PdMg$_{4}$La (100) (space group No. 51), LaMgPd termination above Mg by r2SCAN => work function 3.21 eV